Compound, Space group, System, Method, Remark, Result
carbon, Fd-3m, "Be at a substitutional site, charge +1, spin 3/2, about Td symmetry, nucleus: C with 4 C at 1.54 Å, 4.36 Å from the atom with the most spin, mean of 12 alike", r²SCAN on HSE06 geometries, in a test radical the isotropic part was over 25% off the all-electron value, isotropic ¹³C hyperfine coupling constant -1.12 MHz; ¹³C anisotropic hyperfine parameter b (A∥ = a + 2b) 0.23 MHz
4H-SiC, P63mc, "P on C's site next to interstitial O, 4H polytype, charge 0, spin 1/2, on the quasi-cubic site of C, about C1 symmetry, nucleus: C with 4 Si at 1.87 to 1.89 Å, 4.44 Å from the atom with the most spin", DD-PBE0 on HSE06 geometries, this charge is never the stable one; probably depends on the cell's size; sensitive to the k-mesh, isotropic ¹³C hyperfine coupling constant 36.9 MHz; ¹³C anisotropic hyperfine parameter b (A∥ = a + 2b) 0.55 MHz; spin-up minus spin-down electron count in the atom's Voronoi cell 0.012 electrons